Simulation summary

bixbyite indium(III) oxide (Ia-3, #206), Mn_In defect, site In (C2), q = +2, 2 unpaired spins
functional: HSE
Mn self-force constant along the softest principal axis: 16.6 eV/Å²
middle eigenvalue of the on-site force-constant matrix of Mn: 18.8 eV/Å²
on-site force constant of Mn along the stiffest direction: 24.3 eV/Å²